Simulation summary

r2SCAN predicts that orthorhombic Ga1 La2 Ni1 Se5 (No. 36) has a centre of gravity of the occupied Ga 4s states with respect to the top of the valence band of -7.68 eV, a Ga 4p orbital occupancy per atom of 1.7, a Se 4p orbital occupancy per atom of 4.6 and a centre of gravity of the occupied Se 4p states with respect to the top of the valence band of -2.96 eV.